With GGA-PBEsol, we obtain for tetragonal HfCo2Si2 in I4/mmm (at p = 6 GPa) a (V − V0)/V0 of -2.699 %.
Calculations on triclinic NbTaAsP3 in P1 with SevenNet-0 (machine-learned potential) yield a highest zone-center phonon frequency of the computed cell of 326.0 cm-1 and an E_mix (ref. TaNbAs4 and TaNbP4, both Cm) of -17.19 meV/atom.